compound; case; functional; remark; reaction energy (from the separated reactants to the separated products) [eV]
amorphous HfO2 with 6.7 OH per nm²; "reaction O-H* + ZrCp(NMe2)3 → O-Zr(C5H5)(NMe2)2* + HNMe2 (ZrCp(NMe2)3 = (cyclopentadienyl)tris(dimethylamido)zirconium) at a full inhibitor layer of (dimethylamino)trimethylsilane (bound by SiMe3(NMe2) + H* → SiC3H9* + C2H7N; 2.5 per nm²), 1.19 nm² cell"; rev-vdW-DF2//r2SCAN+rVV10; "not checked against measurements; a surface atom is drawn up, over an unknown barrier; one patch of a glass that a learned potential made; other bonds change too"; 0.27